1. Fe2Mo in P6_3/mmc, -1% uniaxial strain along [11-20]: PBE (remark: doubtful) density of states within about 0.4 eV of the Fermi level 1.149 states/eV per atom, spin polarisation near the Fermi level 11.94 %, largest spin moment on one atom 1.301 μB, energy relative to the unstrained cell 1.437 meV/atom, uniaxial stress, positive in tension -3.789 GPa